compound  system  method  remark  result
rutile TiO2  Hg substituting for Ti (Hg_Ti), charge -2, atom: Ti with 6 O at 1.86 to 2.00 Å, 3.0 Å from the defect  r2SCAN meta-GGA  -  Ti Bader charge q (ground state) 2.31 e; Bader charge difference Δq of Ti (defective minus pristine crystal) -0.03 e
hexagonal La2O3  vacancy–Hf defect pair (V_O–Hf_La), charge +1, on the O site with 6 La at 2.73 Å, atom: O with 1 Hf at 2.20 Å, 4 La at 2.67 to 2.79 Å and 2 O at 2.75 to 2.78 Å, 2.2 Å from the defect  r2SCAN meta-GGA  leaves out electrons in basins with no nucleus  O Bader charge q (ground state) -1.43 e; Bader charge difference Δq of O (defective minus pristine crystal) 0.01 e
amorphous 3:2:1 indium-gallium-zinc oxide  Ga atom (with a share of the trapped electrons; neighbours O at 1.90 and 1.90 Å; nearest metal Zn at 2.55 Å; 2.42 Å from the defect) at an O vacancy holding one H (charge -1; as H on metal; the missing O was bonded to 2 In and 1 Ga; nearest metals In at 1.9 Å, In at 2.1 Å, Ga at 2.4 Å, Ga at 3.3 Å and Ga at 3.4 Å)  r2SCAN meta-GGA  a learned potential made the glass; it may ionize in a larger cell; metals trap two of the electrons, and in HSE06 such forms are almost never as stable as charge +1  change in atomic-sphere s occupancy Δn_s (same atom, with the defect minus without) 0.28
hydroxylated α-Al2O3(0001) with 15.3 bridging OH/nm²  reaction O-H* + CoCp(CO)2 → O-Co(CO)2* + CpH (first ligand exchange), 1.37 nm² cell  transition-state theory on rev-vdW-DF2//r2SCAN+rVV10  r2SCAN+rVV10 missed its lab check on barriers  log10 of the rate constant in s⁻¹ from the adsorbed state at 100 °C -19.4; log10 of the rate constant in s⁻¹ from the adsorbed state at 200 °C -12.6; log10 of the rate constant in s⁻¹ from the adsorbed state at 300 °C -8.2; log10 of the rate constant in s⁻¹ from the adsorbed state at 400 °C -5.1
V_N–O complex near the Al2O3/Al0.25Ga0.75N(0001) interface  1.5 Å into the Al0.25Ga0.75N from interface 1, the Ga face, (0001), of Al0.25Ga0.75N against Al2O3  r2SCAN meta-GGA  one site in one model; the defect moves or rebonds away from this site; not checked against measurements  binding energy of O relative to a free O atom (positive if bound), charge state +1 before and after binding 7.59 eV; binding energy relative to an isolated O atom with the Fermi level at midgap of Al0.25Ga0.75N (positive = bound) 7.59 eV; energy cost of removing the bound O as a free atom with E_F at the conduction band edge of Al0.25Ga0.75N 7.59 eV
Si-Sn bond breaking by H2O in the water-solvated SiF3-SnH3 cluster model of SiGeSn  3 further explicit waters, in pure water, associative path  ωB97M-V/SMD//B3LYP-D4  this method missed its lab check  electronic energy of the post-reactive complex measured from the reactants at infinite separation -96.5 kJ/mol
amorphous Ta2O5 with 4.7 OH per nm²  reaction O-Ti(OiPr)3* + H2O → O-Ti(OH)(OiPr)2* + iPrOH (co-reactant's ligand exchange; following O-H* + Ti(OiPr)4 → O-Ti(OiPr)3* + iPrOH; the grafted Ti is bonded to two O and one OH of the surface), 1.27 nm² cell  transition-state theory on ωB97M-V//r2SCAN+rVV10  r2SCAN+rVV10 missed its lab check on barriers; one patch of a glass that a learned potential made; the barrier may be largely the molecule's release from another site; the products lie above the transition state  log10 of the reaction rate per free site in s⁻¹ from the gas at 1 Torr and 100 °C -2.2; log10 of the reaction rate per free site in s⁻¹ from the gas at 1 Torr and 200 °C -1.4; log10 of the reaction rate per free site in s⁻¹ from the gas at 1 Torr and 300 °C -0.8; log10 of the reaction rate per free site in s⁻¹ from the gas at 1 Torr and 400 °C -0.3; log10 of the rate constant in s⁻¹ from the adsorbed state at 100 °C -0.2; log10 of the rate constant in s⁻¹ from the adsorbed state at 200 °C 2.4
hydroxylated (101) face of α-cristobalite SiO2 with 4.9 OH nm⁻² present as single silanols  band of the symmetric N-C stretch of CH3 bonded to N (the lower in wavenumber of 2 such; one mode per cell) at the reacting site after the step Al-O-H* + Hf(NMe2)4 → Al-O-Hf(NMe2)3* + HNMe2 (earlier: AlMe3 monomer binds at O-H and loses Me as CH4, then H2O replaces the grafted group's Me with OH, releasing CH4 (twice)), 1.6 nm² cell  r2SCAN+rVV10  such values missed their lab check in r2SCAN+rVV10; the product may have lower forms  harmonic wavenumber 928 1/cm